Calculated properties

MS-PBEl run on NbV4B6 [#65] finished: density of states within about 0.4 eV of the Fermi level = 0.340 states/eV per atom
WC run on C54 titanium disilicide finished: density of states within about 0.4 eV of the Fermi level = 0.362 states/eV per atom
PBEsol run on iridium oxide [#205], F substituting for O, with 12.5% fluorine finished: density of states within about 0.4 eV of the Fermi level = 0.572 states/eV per atom
BLYP run on delafossite PdCoO2, Bi substituting for Co, with 25% bismuth finished: density of states within about 0.4 eV of the Fermi level = 0.598 states/eV per atom
PBEsol run on NbMo2RuN4 [#156], neutral vacant Ru site, periodic cell with 32 atoms finished: density of states within about 0.4 eV of the Fermi level = 0.406 states/eV per atom
r²SCAN run on Lu3Au5 [#189] finished: density of states within about 0.4 eV of the Fermi level = 0.486 states/eV per atom, shear modulus (Hill average) = 39.85 GPa, Young's modulus (Hill average) = 106.7 GPa, elastic constant C11 = 173.6 GPa, elastic constant C12 = 98.79 GPa, elastic constant C13 = 78.72 GPa
SOGGA run on Sr3InO [#51] finished: density of states within about 0.4 eV of the Fermi level = 0.561 states/eV per atom
r²SCAN run on CaPtAs [#109], Si substituting for As (site 1 of 3), with 8.33% silicon finished: density of states within about 0.4 eV of the Fermi level = 0.377 states/eV per atom
r²SCAN run on YZnRhGe2 [#119], neutral vacant Zn site, periodic cell with 25 atoms finished: density of states within about 0.4 eV of the Fermi level = 0.499 states/eV per atom
rVV10 run on Ni5GaBi [#123] finished: density of states within about 0.4 eV of the Fermi level = 0.741 states/eV per atom
PBEsol run on Nb5V3C3N5 [#156], Hf substituting for Nb (site 1 of 5), with 20% hafnium finished: density of states within about 0.4 eV of the Fermi level = 0.571 states/eV per atom
HSE06 run on Nb14WMn [P4/mmm], neutral Nb vacancy (site 2 of 5), 32-atom cell finished: density of states within about 0.4 eV of the Fermi level = 0.916 states/eV per atom
HSE06 run on Hf5Zr2N7 [I4/mmm], Pb substituting for Hf (site 1 of 3), 10% Pb finished: density of states within about 0.4 eV of the Fermi level = 0.259 states/eV per atom
PBEsol run on Ti2InN [P63/mmc] finished: density of states within about 0.4 eV of the Fermi level = 0.521 states/eV per atom
r²SCAN run on CePd2Zn3 [#191] finished: density of states within about 0.4 eV of the Fermi level = 1.068 states/eV per atom, spin polarisation near the Fermi level = 48.86 %, largest spin moment on one atom = 0.888 μB
PBEsol run on Y3PtZn2 [#164], neutral H interstitial defect, periodic cell with 36 atoms finished: density of states within about 0.4 eV of the Fermi level = 0.611 states/eV per atom
PBEsol run on MgYAu4Al2 [R-3m] finished: density of states within about 0.4 eV of the Fermi level = 0.367 states/eV per atom
HSE06 run on SrMg2Rh2 [#139], Al substituting for Mg, 1 out of 10 finished: density of states within about 0.4 eV of the Fermi level = 0.285 states/eV per atom
r²SCAN run on MgMoFe4 [#216], Ti substituting for Mo, 1 out of 4 (remark: doubtful) finished: density of states within about 0.4 eV of the Fermi level = 0.617 states/eV per atom, spin polarisation near the Fermi level = 11.10 %, net spin moment of the cell = 30 μB, largest spin moment on one atom = 2.457 μB
HSE06 run on Hf3VC4 [Pm-3m], Ta substituting for Hf, 1 in 12 finished: density of states within about 0.4 eV of the Fermi level = 0.219 states/eV per atom
r2SCAN+rVV10 run on TaIrCo6 [P4/mmm], In substituting for Ir, 1 in 4 finished: density of states within about 0.4 eV of the Fermi level = 0.855 states/eV per atom, spin polarisation near the Fermi level = -54.63 %, net spin moment of the cell = 32.41 μB, largest spin moment on one atom = 1.758 μB
LDA run on nickel aluminate [#227], Sn substituting for Al, 1 out of 16 finished: density of states within about 0.4 eV of the Fermi level = 0.464 states/eV per atom, spin polarisation near the Fermi level = -99.64 %, net spin moment of the cell = 15 μB, largest spin moment on one atom = 1.545 μB
LDA run on NbIr3 [#221], Mo substituting for Ir, 1 out of 24 finished: density of states within about 0.4 eV of the Fermi level = 0.501 states/eV per atom
PBEsol run on HfPtNiZn [#216], Ti substituting for Hf, with 25% titanium finished: density of states within about 0.4 eV of the Fermi level = 0.617 states/eV per atom